Relaxed structures from a DFT study of interstitial W in GaAl3P4 (P-43m)

They can include metastable forms and reference structures, such as a clean host or a free molecule. Learned potentials proposed many of the starting structures, and made any amorphous part.

A periodic cell (Al18Ga6P24W, charge +4, atomic moments summing to 1.6 μB), relaxed in r2SCAN with forces of up to 0.10 eV/Å left:
49
Lattice="-5.4726 -5.4726 5.4726 -5.4726 5.4726 5.4726 -5.4726 0 -10.9453" pbc="T T T"
P -6.839 -1.374 -9.559
P -6.853 1.352 -6.841
Al -8.388 -2.562 -5.583
Ga -5.476 0.018 -5.482
Al -8.27 2.722 -5.517
P -9.494 -4.138 -4.123
P -6.853 -1.426 -4.119
P -9.613 1.35 -4.121
P -4.119 1.353 -4.108
Al -10.99 -2.77 -2.774
Al -8.225 0.026 -2.767
Al -10.974 2.715 -2.752
Al -2.704 0.033 -2.741
Al -5.459 2.723 -2.707
Al -5.383 -2.551 -2.588
P -9.496 -1.479 -1.488
P -6.87 1.351 -1.378
P -4.026 -1.282 -1.289
P -12.372 1.337 -1.3
P -9.668 4.015 -1.298
Ga -10.84 -0.239 -0.176
Al -8.21 -2.775 0
Ga -5.498 0.027 0.025
Al -8.209 2.727 0.008
P -6.873 -1.38 1.324
W -12.281 1.334 1.32
P -6.872 4.112 1.349
P -12.33 -1.364 1.354
P -9.687 1.333 1.368
P -4.12 1.388 1.358
Al -5.515 -2.76 2.694
Al -8.232 -0.067 2.748
Al -2.743 0.029 2.693
Al -5.513 2.722 2.703
Al -13.81 -0.171 2.852
P -4.202 -1.288 3.996
P -12.295 1.339 4.004
P -6.817 -4.095 4.126
P -9.572 -1.411 4.101
P -6.897 1.375 4.058
P -4.141 4.064 4.079
Ga -5.54 0.02 5.446
Ga -5.488 5.401 5.424
Al -8.205 -2.752 5.48
Ga -10.898 -0.072 5.465
Al -8.195 2.714 5.488
P -6.844 -1.367 6.835
P -9.592 1.365 6.825
Al -8.28 -0.064 8.19

A periodic cell (Al18Ga6P24W, charge +2, atomic moments summing to 1.5 μB), relaxed in r2SCAN:
49
Lattice="-5.4726 -5.4726 5.4726 -5.4726 5.4726 5.4726 -5.4726 0 -10.9453" pbc="T T T"
P -6.803 -1.34 -9.573
P -6.819 1.376 -6.846
Al -8.335 -2.589 -5.636
Ga -5.471 0.005 -5.466
Al -8.225 2.739 -5.511
P -9.485 -4.089 -4.131
P -6.832 -1.44 -4.113
P -12.293 -1.35 -4.114
P -9.573 1.372 -4.116
Al -10.939 -2.744 -2.771
Al -8.19 0.014 -2.765
Al -2.681 0.05 -2.746
Al -10.936 2.747 -2.749
Al -5.321 -2.59 -2.6
P -9.519 -1.412 -1.44
P -12.355 1.411 -1.36
P -6.843 1.376 -1.38
P -4.021 -1.254 -1.297
P -9.618 4.069 -1.32
Ga -10.87 -0.163 -0.116
Al -8.188 -2.743 -0.015
Ga -16.375 -0.015 -0.034
Ga -5.477 0.055 0.024
Al -8.191 2.75 0.002
P -6.855 -1.348 1.336
W -12.268 1.366 1.325
P -9.562 -4.1 1.358
P -12.331 -1.395 1.386
P -9.609 1.408 1.388
P -4.092 1.414 1.358
P -6.833 4.129 1.352
Al -5.482 -2.72 2.693
Al -8.22 -0.009 2.739
Al -2.71 0.052 2.694
Al -5.473 2.753 2.719
Al -10.909 -2.735 2.755
Al -13.737 -0.134 2.818
P -4.171 -1.256 4.011
P -12.271 1.384 4.031
P -6.788 -4.073 4.109
P -9.549 -1.378 4.096
P -6.867 1.404 4.075
Ga -10.899 -0.021 5.447
Al -8.18 -2.725 5.465
Ga -5.51 0.053 5.458
Al -8.175 2.758 5.487
P -9.565 1.389 6.822
Al -8.226 -0.014 8.196
P -9.569 -1.375 9.554

A periodic cell (Al18Ga6P24W), relaxed in r2SCAN:
49
Lattice="-5.4726 -5.4726 5.4726 -5.4726 5.4726 5.4726 -5.4726 0 -10.9453" pbc="T T T"
P -6.829 -1.363 -9.567
P -6.839 1.37 -6.836
Al -8.295 -2.665 -5.568
Al -8.216 2.748 -5.473
Ga -5.491 -0.016 -5.449
P -9.534 -4.112 -4.108
P -6.847 -1.423 -4.1
P -9.579 1.367 -4.101
Al -10.94 -2.763 -2.757
Al -8.188 -0.007 -2.76
Al -5.375 -2.667 -2.657
Al -2.713 0.018 -2.744
Al -10.957 2.721 -2.726
P -9.541 -1.405 -1.413
P -12.371 1.393 -1.381
P -6.846 1.371 -1.372
P -4.065 -1.312 -1.324
P -9.617 4.067 -1.322
Ga -10.861 -0.094 -0.098
Al -8.191 -2.765 -0.018
Ga -16.387 -0.011 -0.004
Ga -5.49 0.018 0.018
Al -8.213 2.725 0.015
W -12.291 1.331 1.34
P -9.571 -4.104 1.366
P -12.344 -1.377 1.399
P -6.857 -1.375 1.361
P -9.571 1.39 1.406
P -4.106 1.38 1.371
P -6.839 4.103 1.366
Al -10.941 -2.727 2.738
Al -5.482 -2.739 2.715
Al -8.225 -0.008 2.745
Al -2.727 0.018 2.727
Al -5.48 2.734 2.739
Al -13.759 -0.089 2.818
P -6.819 -4.1 4.106
P -9.566 -1.386 4.104
P -4.154 -1.314 4.065
P -12.293 1.361 4.061
P -6.858 1.375 4.107
P -4.107 4.088 4.096
Ga -10.935 -0.016 5.449
Al -8.204 -2.744 5.468
Ga -5.5 0.019 5.489
Al -8.197 2.742 5.491
P -6.847 -1.379 6.846
P -9.579 1.367 6.83
Al -8.228 -0.011 8.213

A periodic cell (Al18Ga6P24W, charge +6), relaxed in r2SCAN with forces of up to 0.27 eV/Å left:
49
Lattice="-5.4726 -5.4726 5.4726 -5.4726 5.4726 5.4726 -5.4726 0 -10.9453" pbc="T T T"
P -6.925 1.324 -6.838
Al -8.245 -2.746 -5.723
Ga -5.32 0.167 -5.661
Al -8.27 2.731 -5.497
P -9.631 1.367 -4.156
P -9.547 -4.083 -4.073
P -6.898 -1.423 -4.08
P -4.146 1.33 -4.062
Al -11.205 -2.744 -2.773
W -8.221 -2.742 -2.751
Al -10.967 2.731 -2.792
Al -2.726 -0.022 -2.728
Al -8.225 0.225 -2.748
Al -5.481 2.733 -2.706
P -6.902 -4.082 -1.42
P -9.549 -1.43 -1.417
P -12.303 1.329 -1.434
P -9.619 4.029 -1.352
P -4.083 -1.349 -1.332
P -6.818 1.368 -1.342
Ga -5.466 -0.009 0.007
Al -8.176 2.734 -0.001
Al -8.2 -2.747 0.225
Ga -11.115 0.16 0.156
P -12.302 -1.443 1.326
P -9.519 1.328 1.343
P -4.131 1.364 1.347
P -1.398 -1.375 1.379
P -6.81 -1.348 1.387
P -6.866 4.095 1.375
Al -5.488 -2.77 2.724
Al -13.696 -0.233 2.722
Al -2.797 -0.014 2.677
Al -10.717 2.729 2.745
Al -5.487 2.695 2.723
Al -8.176 -0.014 2.769
P -6.869 -4.085 4.086
P -9.57 -1.38 4.069
P -4.164 -1.348 4.059
P -6.845 1.368 4.099
P -4.106 4.094 4.072
Ga -5.693 5.271 5.257
Ga -5.51 -0.006 5.433
Al -8.248 -2.771 5.466
Al -8.196 2.703 5.458
Ga -10.743 -0.206 5.666
P -6.889 -1.346 6.778
P -9.577 1.389 6.838
Al -8.246 -0.022 8.175

A periodic cell (Al18Ga6P24W, charge +1, atomic moments summing to 0.8 μB), relaxed in r2SCAN with forces of up to 0.10 eV/Å left:
49
Lattice="-5.4726 -5.4726 5.4726 -5.4726 5.4726 5.4726 -5.4726 0 -10.9453" pbc="T T T"
P -6.821 -1.35 -9.575
P -6.823 1.386 -6.855
Al -8.283 -2.589 -5.579
Ga -5.473 0.023 -5.465
Al -8.217 2.749 -5.497
P -9.495 -4.101 -4.122
P -12.298 -1.357 -4.115
P -6.838 -1.377 -4.108
P -9.583 1.385 -4.111
Al -10.927 -2.741 -2.778
Al -8.194 0.031 -2.76
Al -5.359 -2.589 -2.672
Al -2.687 0.042 -2.747
Al -10.957 2.746 -2.736
P -9.524 -1.399 -1.431
P -12.357 1.401 -1.363
P -6.841 1.388 -1.375
P -4.04 -1.283 -1.326
P -9.622 4.074 -1.318
Ga -10.862 -0.136 -0.099
Al -8.17 -2.743 -0.032
Ga -16.372 -0.016 -0.014
Ga -5.472 0.045 0.009
Al -8.2 2.751 0.012
P -6.837 -1.36 1.339
W -12.278 1.362 1.33
P -9.548 -4.089 1.353
P -12.333 -1.382 1.387
P -9.587 1.399 1.388
P -4.093 1.405 1.358
P -6.829 4.126 1.353
Al -10.917 -2.725 2.738
Al -5.47 -2.727 2.701
Al -8.215 -0.012 2.723
Al -2.716 0.041 2.706
Al -5.472 2.75 2.721
Al -13.747 -0.132 2.808
P -4.151 -1.284 4.04
P -12.276 1.372 4.02
P -6.79 -4.082 4.11
P -9.549 -1.378 4.091
P -6.861 1.393 4.077
Ga -10.913 -0.016 5.435
Al -8.183 -2.728 5.462
Ga -5.5 0.044 5.464
Al -8.183 2.752 5.478
P -9.565 1.381 6.819
Al -8.216 -0.012 8.2
P -9.569 -1.375 9.555

A periodic cell (Al18Ga6P24W, charge +3, atomic moments summing to 2.3 μB), relaxed in r2SCAN with forces of up to 0.10 eV/Å left:
49
Lattice="-5.4726 -5.4726 5.4726 -5.4726 5.4726 5.4726 -5.4726 0 -10.9453" pbc="T T T"
P -6.836 -1.37 -9.561
P -6.856 1.352 -6.833
Al -8.385 -2.608 -5.622
Ga -5.489 -0.001 -5.47
Al -8.262 2.731 -5.509
P -9.524 -4.136 -4.124
P -6.86 -1.454 -4.114
P -9.598 1.348 -4.12
P -4.12 1.351 -4.112
Al -10.983 -2.772 -2.765
Al -8.22 0.004 -2.766
Al -10.969 2.707 -2.755
Al -2.708 0.024 -2.745
Al -5.46 2.731 -2.721
Al -5.34 -2.608 -2.602
P -9.519 -1.464 -1.467
P -6.861 1.352 -1.394
P -4.039 -1.286 -1.296
P -12.375 1.352 -1.336
P -9.669 4.01 -1.298
Ga -10.827 -0.171 -0.163
Al -8.214 -2.775 -0.009
Ga -5.498 0.025 0.02
Al -8.205 2.711 -0.002
P -6.879 -1.378 1.328
W -12.313 1.338 1.338
P -6.867 4.103 1.345
P -12.343 -1.345 1.367
P -9.642 1.349 1.376
P -4.122 1.385 1.357
Al -5.515 -2.755 2.691
Al -2.745 0.027 2.698
Al -5.509 2.72 2.71
Al -8.232 -0.05 2.751
Al -13.829 -0.149 2.868
P -4.205 -1.288 4.006
P -12.299 1.339 4.024
P -6.82 -4.101 4.113
P -9.568 -1.41 4.099
P -6.893 1.375 4.073
P -4.137 4.066 4.076
Ga -5.476 5.413 5.425
Al -8.207 -2.758 5.472
Ga -10.905 -0.063 5.455
Ga -5.538 0.022 5.455
Al -8.198 2.725 5.49
P -6.848 -1.375 6.836
P -9.593 1.362 6.822
Al -8.273 -0.054 8.191

A periodic cell (Al18Ga6P24W, charge +5, atomic moments summing to 0.7 μB), relaxed in r2SCAN with forces of up to 0.14 eV/Å left:
49
Lattice="-5.4726 -5.4726 5.4726 -5.4726 5.4726 5.4726 -5.4726 0 -10.9453" pbc="T T T"
P -6.859 -1.369 -9.553
P -6.908 1.353 -6.829
Al -8.244 -2.75 -5.657
Ga -5.345 0.153 -5.629
Al -8.26 2.738 -5.479
P -9.581 -4.08 -4.084
P -6.856 -1.383 -4.079
P -4.123 1.342 -4.061
P -9.615 1.368 -4.131
Al -11.141 -2.741 -2.761
Al -10.956 2.739 -2.772
W -8.189 -2.731 -2.729
Al -2.713 -0.008 -2.713
Al -8.199 0.217 -2.721
P -6.878 -4.099 -1.401
P -9.553 -1.388 -1.376
P -12.306 1.353 -1.417
P -4.072 -1.35 -1.329
P -6.795 1.389 -1.328
P -9.604 4.051 -1.345
Ga -5.449 -0.001 0.018
Al -8.17 2.744 0.009
Ga -11.085 0.129 0.112
Al -8.211 -2.705 0.206
P -12.294 -1.426 1.339
P -9.52 1.334 1.343
P -6.795 -1.347 1.397
P -4.111 1.372 1.363
P -6.854 4.106 1.387
Al -5.467 -2.752 2.743
Al -13.695 -0.199 2.717
Al -2.777 -0.003 2.705
Al -5.473 2.709 2.733
Al -10.73 2.752 2.728
Al -10.934 -2.727 2.767
Al -8.167 -0.001 2.765
P -6.853 -4.072 4.104
P -9.558 -1.363 4.081
P -4.138 -1.344 4.088
P -6.836 1.378 4.106
Ga -5.647 5.314 5.31
Ga -5.501 0.001 5.449
Al -8.231 -2.749 5.484
Al -8.185 2.716 5.471
Ga -10.776 -0.158 5.638
P -6.87 -1.342 6.808
P -9.569 1.395 6.847
Al -8.235 -0.013 8.191
P -9.572 -1.371 9.56

A periodic cell (Al18Ga6P24W, charge +4, atomic moments summing to 1.3 μB), relaxed in r2SCAN with forces of up to 0.15 eV/Å left:
49
Lattice="-5.4726 -5.4726 5.4726 -5.4726 5.4726 5.4726 -5.4726 0 -10.9453" pbc="T T T"
P -6.905 1.321 -6.823
Al -8.227 -2.74 -5.634
Ga -5.373 0.067 -5.593
Al -8.259 2.722 -5.485
P -9.607 -4.096 -4.118
P -6.861 -1.332 -4.113
P -4.145 1.326 -4.072
P -9.638 1.371 -4.143
Al -11.145 -2.768 -2.756
W -8.216 -2.751 -2.754
Al -8.203 0.19 -2.771
Al -10.975 2.73 -2.776
Al -2.735 -0.021 -2.729
Al -5.488 2.723 -2.72
P -6.85 -4.098 -1.369
P -9.579 -1.393 -1.386
P -4.099 -1.365 -1.353
P -12.318 1.344 -1.409
P -9.595 4.045 -1.379
P -6.827 1.372 -1.34
Ga -5.473 -0.018 0.003
Al -8.19 2.734 0.001
Ga -11.042 0.076 0.072
Al -8.215 -2.767 0.165
P -12.307 -1.423 1.333
P -9.553 1.343 1.342
P -6.831 -1.368 1.375
P -1.399 -1.372 1.375
P -4.128 1.359 1.35
P -6.859 4.1 1.371
Al -5.485 -2.755 2.725
Al -13.686 -0.166 2.716
Al -8.194 -0.006 2.742
Al -2.787 -0.01 2.702
Al -10.802 2.731 2.726
Al -5.488 2.7 2.722
P -6.862 -4.09 4.088
P -9.57 -1.387 4.063
P -4.143 -1.365 4.077
P -6.853 1.362 4.096
P -4.102 4.085 4.072
Ga -5.626 5.323 5.312
Ga -5.506 -0.014 5.439
Al -8.242 -2.763 5.467
Al -8.205 2.715 5.454
Ga -10.8 -0.146 5.591
P -6.878 -1.365 6.801
P -9.579 1.383 6.835
Al -8.234 -0.016 8.183

A periodic cell (Al36Ga12P48W, charge +2, atomic moments summing to 1.5 μB), relaxed in r2SCAN:
97
Lattice="5.4726 10.9453 5.4726 5.4726 5.4726 -10.9453 -5.4726 10.9453 -5.4726" pbc="T T T"
Al 2.737 21.849 -13.679
Al 2.643 16.246 -13.577
P 4.077 12.327 -12.316
P 1.283 14.993 -12.227
Al 2.734 19.16 -10.97
Ga 5.427 10.985 -10.919
Al 2.733 13.66 -10.907
Ga -0.036 16.436 -10.901
Ga 5.446 21.928 -10.899
P 4.114 9.55 -9.582
P 1.354 12.293 -9.56
P -1.391 15.035 -9.566
P 4.116 15.05 -9.59
P 1.386 17.79 -9.587
P 4.104 20.501 -9.584
P 6.846 23.27 -9.553
Al 5.504 8.21 -8.206
Al 2.773 10.956 -8.23
Al 0.009 13.699 -8.207
Al 5.481 13.678 -8.205
Al 2.758 16.423 -8.222
Al 0.01 19.149 -8.206
Al 5.474 19.14 -8.209
Al 2.726 21.867 -8.217
Al 8.204 21.874 -8.204
Al 5.439 24.602 -8.209
P 4.12 6.829 -6.868
P 1.433 9.51 -6.904
P 1.386 15.048 -6.862
P 6.836 9.577 -6.838
P 4.099 12.317 -6.833
P -1.405 12.352 -6.824
P 6.843 15.042 -6.845
P 4.103 17.785 -6.842
P 1.366 20.512 -6.841
P 6.841 20.51 -6.844
P 4.087 23.236 -6.847
Ga 0.087 10.775 -5.584
Al -2.865 13.811 -5.63
Al 2.78 8.18 -5.463
Ga 5.472 10.953 -5.461
Al 2.736 13.703 -5.482
Al 8.212 13.675 -5.485
Ga 0.022 16.386 -5.495
Ga 5.472 16.407 -5.484
Al 2.727 19.142 -5.477
Al 8.205 19.138 -5.48
Ga 5.468 21.877 -5.481
Al 2.729 24.61 -5.481
P 1.364 6.853 -4.12
P -1.406 9.549 -4.069
P 4.103 9.578 -4.1
P -4.009 12.309 -4.114
W -1.324 12.28 -4.143
P 6.851 12.313 -4.107
P 1.333 12.354 -4.071
P -1.355 14.946 -4.116
P 4.107 15.041 -4.103
P 9.589 15.048 -4.114
P 1.361 17.766 -4.109
P 6.845 17.769 -4.114
P 4.097 20.518 -4.107
Al 2.741 5.498 -2.76
Al 2.77 16.44 -2.752
Al -0.011 19.132 -2.753
Al 5.457 19.122 -2.777
Al 0.018 8.191 -2.71
Al 2.73 10.925 -2.723
Al 5.478 13.671 -2.739
Al 8.208 16.401 -2.746
Al 2.722 21.864 -2.739
Al 0.148 13.816 -2.591
P -1.359 12.311 -1.458
P 1.268 4.196 -1.44
P 4.112 6.824 -1.369
P 1.387 9.55 -1.367
P 4.101 12.307 -1.379
P 6.844 15.041 -1.373
P -1.375 17.77 -1.387
P 4.116 17.795 -1.364
P 1.367 20.497 -1.386
P 1.447 15.143 -1.27
Al 2.754 8.185 0.012
Ga 0.025 10.918 -0.022
Ga 5.473 10.932 -0.004
Al 2.766 13.655 0.026
Ga 5.479 16.406 -0.007
Al 2.712 19.135 -0.019
Ga 0.024 21.861 -0.021
P 1.382 6.823 1.378
P 4.104 9.57 1.366
P 1.365 12.303 1.361
P 6.845 12.304 1.371
P 4.107 15.051 1.368
Al 2.737 10.928 2.736
Al 5.448 13.655 2.71
P 4.113 12.303 4.108

A periodic cell (Al36Ga12P48W), relaxed in r2SCAN:
97
Lattice="5.4726 10.9453 5.4726 5.4726 5.4726 -10.9453 -5.4726 10.9453 -5.4726" pbc="T T T"
Al 2.65 16.315 -13.598
P 4.095 12.321 -12.318
P 1.309 15.005 -12.257
Al 2.742 19.138 -10.984
Ga 5.453 10.964 -10.934
Al 2.741 13.667 -10.926
Ga -0.022 16.424 -10.917
Ga 5.46 21.907 -10.924
P 4.115 9.558 -9.576
P 1.366 12.306 -9.568
P -1.377 15.034 -9.567
P 4.117 15.046 -9.583
P 1.38 17.791 -9.582
P 4.096 20.505 -9.588
P 6.844 23.266 -9.57
Al 5.512 8.194 -8.214
Al -2.737 10.94 -8.194
Al 2.765 10.954 -8.226
Al 0.001 13.677 -8.189
Al 5.487 13.676 -8.212
Al 2.746 16.413 -8.22
Al 0.005 19.145 -8.207
Al 5.474 19.147 -8.219
Al 2.731 21.871 -8.216
Al 8.206 21.886 -8.207
Al 5.453 24.608 -8.214
P 4.112 6.835 -6.856
P 1.42 9.523 -6.889
P 1.383 15.047 -6.858
P 4.103 17.787 -6.851
P 6.842 9.573 -6.842
P -1.396 12.341 -6.844
P 4.104 12.323 -6.843
P 6.846 15.046 -6.841
P 1.368 20.514 -6.841
P 6.841 20.514 -6.844
P 4.091 23.244 -6.846
Ga 0.109 10.839 -5.573
Al -2.813 13.759 -5.568
Ga 0.005 5.475 -5.478
Al -2.741 8.226 -5.467
Al 2.767 8.183 -5.456
Ga -5.439 10.937 -5.474
Ga 5.473 10.942 -5.478
Al 2.721 13.682 -5.475
Al 8.212 13.671 -5.479
Ga 0.007 16.375 -5.477
Ga 5.471 16.412 -5.48
Al 2.733 19.144 -5.475
Al 8.214 19.147 -5.479
Ga 5.473 21.883 -5.473
Al 2.732 24.616 -5.473
P 1.367 6.849 -4.101
P -1.402 9.579 -4.073
P 4.108 9.577 -4.099
P -4.047 12.308 -4.106
W -1.334 12.276 -4.141
P 1.373 12.348 -4.074
P 6.843 12.308 -4.106
P -1.363 14.991 -4.111
P 4.106 15.043 -4.111
P 9.582 15.046 -4.115
P 1.367 17.773 -4.113
P 6.848 17.777 -4.112
P 4.097 20.519 -4.106
Al 5.457 19.128 -2.763
Al 2.741 5.478 -2.745
Al -0.004 8.226 -2.732
Al 2.725 10.944 -2.737
Al 5.474 13.676 -2.74
Al 0.097 13.759 -2.657
Al -2.725 16.372 -2.744
Al 2.754 16.425 -2.747
Al 8.213 16.405 -2.742
Al 0.003 19.139 -2.743
P 1.309 4.148 -1.412
P 4.112 6.827 -1.367
P 1.379 9.569 -1.373
P -1.367 12.31 -1.43
P 4.107 12.309 -1.374
P 6.842 15.045 -1.371
P -1.375 17.777 -1.384
P 4.1 17.796 -1.366
P 1.369 20.508 -1.38
P 1.414 15.097 -1.314
Al 2.741 8.196 -0.005
Ga 0 10.939 -0.034
Ga 5.472 10.935 -0.001
Al 2.754 13.665 0.015
P 1.386 6.829 1.373
P 4.106 9.562 1.365
P 1.367 12.303 1.363
P 6.843 12.303 1.368
P 4.105 15.054 1.366
Al 2.739 10.931 2.73
Al 5.455 13.663 2.718
P 4.106 12.301 4.104

A periodic cell (Al36Ga12P48W, charge +1, atomic moments summing to 0.8 μB), relaxed in r2SCAN:
97
Lattice="5.4726 10.9453 5.4726 5.4726 5.4726 -10.9453 -5.4726 10.9453 -5.4726" pbc="T T T"
Al 2.618 16.244 -13.567
P 4.085 12.324 -12.32
P 1.273 14.975 -12.218
Al 2.744 19.149 -10.991
Ga 5.434 10.977 -10.922
Al 2.737 13.652 -10.907
Ga -0.04 16.433 -10.902
Ga 5.45 21.918 -10.912
P 4.112 9.554 -9.575
P 1.357 12.294 -9.556
P -1.391 15.037 -9.56
P 4.113 15.052 -9.591
P 1.388 17.791 -9.594
P 4.098 20.501 -9.59
P 6.844 23.266 -9.56
Al 5.516 8.203 -8.217
Al 2.767 10.952 -8.22
Al 0.003 13.692 -8.196
Al 5.475 13.684 -8.208
Al 2.75 16.42 -8.225
Al 0.013 19.146 -8.212
Al 5.473 19.141 -8.218
Al 2.723 21.865 -8.219
Al 8.204 21.876 -8.205
Al 5.435 24.593 -8.209
P 4.119 6.836 -6.865
P 1.42 9.514 -6.887
P 1.382 15.053 -6.856
P 6.842 9.581 -6.847
P -1.407 12.345 -6.846
P 4.101 12.321 -6.836
P 6.841 15.044 -6.843
P 4.103 17.783 -6.849
P 1.365 20.511 -6.84
P 6.84 20.509 -6.844
P 4.082 23.231 -6.842
Ga 0.101 10.831 -5.575
Al -2.803 13.804 -5.587
Al 2.775 8.178 -5.458
Ga -5.437 10.925 -5.477
Ga 5.472 10.947 -5.471
Al 2.731 13.699 -5.474
Al 8.209 13.679 -5.478
Ga 0.018 16.398 -5.489
Ga 5.472 16.412 -5.48
Al 2.734 19.142 -5.479
Al 8.21 19.14 -5.477
Ga 5.471 21.876 -5.474
P 1.362 6.851 -4.109
P -1.416 9.583 -4.06
P 4.111 9.573 -4.102
P -4.007 12.293 -4.099
W -1.34 12.275 -4.136
P 6.845 12.311 -4.107
P 1.371 12.351 -4.069
P -1.366 15.009 -4.109
P 4.107 15.048 -4.103
P 9.588 15.047 -4.112
P 1.368 17.774 -4.109
P 6.847 17.773 -4.109
P 4.098 20.513 -4.107
Al 5.454 19.122 -2.765
Al 2.732 5.488 -2.744
Al 0.002 8.214 -2.724
Al 2.736 10.93 -2.734
Al 5.475 13.673 -2.739
Al 0.118 13.807 -2.671
Al -2.737 16.4 -2.738
Al 2.757 16.432 -2.742
Al 8.213 16.403 -2.743
Al -0.007 19.137 -2.749
Al 2.73 21.871 -2.737
P -1.375 12.295 -1.475
P 1.287 4.165 -1.411
P 4.111 6.832 -1.373
P 1.384 9.56 -1.373
P 4.104 12.306 -1.377
P 6.844 15.042 -1.373
P -1.377 17.782 -1.379
P 4.105 17.795 -1.357
P 1.368 20.503 -1.384
P 1.419 15.111 -1.294
Al 2.749 8.193 0.004
Ga 0.005 10.928 -0.04
Ga 5.473 10.935 -0.002
Al 2.756 13.656 0.018
Al 8.201 13.667 -0.002
Ga 5.478 16.408 -0.003
Al 2.72 19.157 0.001
P 1.373 6.839 1.374
P 4.103 9.571 1.366
P 1.362 12.299 1.356
P 6.842 12.303 1.372
P 4.105 15.047 1.369
Al 2.735 10.932 2.735
Al 5.452 13.657 2.721
P 4.111 12.299 4.111

A periodic cell (Al36Ga12P48W, charge +3, atomic moments summing to 2.3 μB), relaxed in r2SCAN:
97
Lattice="5.4726 10.9453 5.4726 5.4726 5.4726 -10.9453 -5.4726 10.9453 -5.4726" pbc="T T T"
Al 2.589 16.269 -13.529
P 4.081 12.333 -12.324
P 1.272 14.96 -12.214
Al 2.719 19.17 -10.955
Ga 5.437 10.985 -10.929
Al 2.74 13.647 -10.896
Ga -0.036 16.429 -10.892
Ga 5.449 21.928 -10.905
P 4.122 9.55 -9.596
P 1.354 12.285 -9.552
P -1.394 15.029 -9.559
P 4.113 15.048 -9.585
P 1.383 17.785 -9.582
P 4.109 20.502 -9.586
P 6.852 23.274 -9.556
Al 5.489 8.221 -8.189
Al 8.191 10.92 -8.191
Al 2.788 10.952 -8.24
Al 0.018 13.698 -8.205
Al 5.481 13.679 -8.2
Al 2.761 16.427 -8.217
Al 8.207 16.398 -8.207
Al 5.473 19.142 -8.205
Al 0.011 19.151 -8.202
Al 2.722 21.862 -8.217
Al 8.203 21.875 -8.204
Al 5.427 24.589 -8.216
P 4.123 6.817 -6.862
P 1.464 9.477 -6.933
P 1.384 15.049 -6.857
P 6.831 9.581 -6.831
P -1.381 12.318 -6.788
P 4.098 12.313 -6.832
P 6.843 15.04 -6.844
P 4.103 17.786 -6.838
P 9.578 17.779 -6.837
P 1.365 20.51 -6.836
P 6.838 20.515 -6.842
P 4.081 23.23 -6.847
Ga 0.16 10.78 -5.627
Al -2.883 13.821 -5.609
Al 2.792 8.169 -5.455
Ga 5.471 10.96 -5.451
Al 2.743 13.706 -5.49
Al 8.206 13.673 -5.482
Ga 0.035 16.403 -5.502
Ga 5.468 16.4 -5.486
Al 2.729 19.145 -5.475
Al 8.197 19.139 -5.48
Ga 5.466 21.879 -5.483
P 1.357 6.859 -4.118
P -1.382 9.624 -4.091
P 4.102 9.579 -4.097
P -4.025 12.301 -4.103
W -1.344 12.283 -4.124
P 1.319 12.32 -4.093
P 6.85 12.313 -4.102
P -1.362 14.961 -4.109
P 4.101 15.039 -4.096
P 9.584 15.047 -4.111
P 1.364 17.767 -4.104
P 6.842 17.762 -4.118
P 4.098 20.524 -4.102
Al 2.74 5.502 -2.76
Al -0.017 19.13 -2.755
Al 5.452 19.111 -2.787
Al 0.023 8.207 -2.708
Al 2.741 10.917 -2.707
Al 5.48 13.673 -2.736
Al 2.772 16.445 -2.746
Al 8.202 16.4 -2.744
Al 2.709 21.859 -2.741
Al 0.142 13.821 -2.586
P 1.273 4.183 -1.45
P 4.11 6.823 -1.368
P 1.389 9.552 -1.356
P -1.369 12.302 -1.447
P 4.103 12.309 -1.376
P 6.842 15.043 -1.369
P -1.376 17.77 -1.383
P 4.117 17.805 -1.353
P 1.356 20.501 -1.386
P 1.453 15.133 -1.274
Al 2.758 8.182 0.018
Ga 0.036 10.908 0
Ga 5.473 10.928 -0.001
Al 2.769 13.65 0.032
Al 8.201 13.665 -0.01
Ga 5.478 16.405 -0.004
Al 2.707 19.151 -0.021
Ga -0.002 21.853 -0.032
P 1.376 6.825 1.376
P 4.103 9.57 1.368
P 1.365 12.305 1.366
P 6.846 12.306 1.372
P 4.105 15.053 1.37
Al 5.44 13.648 2.704

A periodic cell (Al18Ga6P24W, charge +3, net moment 3 μB), relaxed in HSE06:
49
Lattice="-5.4726 -5.4726 5.4726 -5.4726 5.4726 5.4726 -5.4726 0 -10.9453" pbc="T T T"
P -6.856 1.356 -6.831
Al -8.397 -2.596 -5.637
Ga -5.499 -0.003 -5.464
Al -8.255 2.738 -5.503
P -9.509 -4.138 -4.124
P -6.861 -1.471 -4.114
P -9.593 1.353 -4.118
P -4.125 1.355 -4.114
P -12.304 4.099 -4.086
Al -10.98 -2.781 -2.773
Al -8.212 0.002 -2.775
Al -2.706 0.03 -2.75
Al -10.975 2.697 -2.75
Al -5.326 -2.597 -2.59
P -9.504 -1.479 -1.483
P -6.863 1.357 -1.4
P -4.026 -1.274 -1.283
P -12.376 1.349 -1.321
P -9.681 3.995 -1.283
Ga -10.815 -0.182 -0.175
Al -8.207 -2.785 -0.014
Ga -5.503 0.033 0.022
Al -8.207 2.702 0.005
P -6.884 -1.378 1.325
W -12.316 1.342 1.341
P -6.871 4.102 1.344
P -12.343 -1.327 1.367
P -9.656 1.347 1.375
P -4.12 1.388 1.359
Al -5.521 -2.757 2.685
Al -10.939 -2.734 2.746
Al -8.239 -0.05 2.746
Al -2.739 0.031 2.694
Al -5.51 2.721 2.709
Al -13.841 -0.163 2.881
P -4.218 -1.275 3.992
P -12.297 1.337 4.01
P -6.82 -4.102 4.114
P -9.57 -1.41 4.098
P -6.896 1.374 4.067
P -4.134 4.064 4.076
Ga -5.473 5.415 5.428
Al -8.204 -2.755 5.473
Ga -10.91 -0.061 5.455
Ga -5.542 0.031 5.46
Al -8.193 2.721 5.496
P -6.845 -1.375 6.84
P -9.593 1.359 6.825
Al -8.269 -0.051 8.196
